Calculated properties

According to DFT (LDA), PtAu (P4/mmm) (remark: doubtful) has a ΔH_mix from the Fm-3m end members Pt and Au of 74.60 meV atom⁻¹. At the DFT-PBE level, L12 PtAu3 (remark: doubtful: it includes the strain energy of another functional's geometry) shows a ΔH_mix from the Fm-3m end members Pt and Au of 44.91 meV atom⁻¹. According to DFT-PBEsol, Pt3Au (Pm-3m) (remark: doubtful) has a ΔH_mix from the Fm-3m end members Pt and Au of 60.94 meV atom⁻¹. According to SevenNet-l3i5 (machine-learned potential), Pt7Au (Fm-3m) has a ΔH_mix from the Fm-3m end members Pt and Au of 25.97 meV atom⁻¹, a VRH Poisson's ratio of 0.397, a longitudinal wave speed cL in a polycrystal of 3.809 km s⁻¹, a speed of sound (shear waves, polycrystal) of 1.573 km s⁻¹ and a Debye characteristic temperature from elastic data of 210.5 K.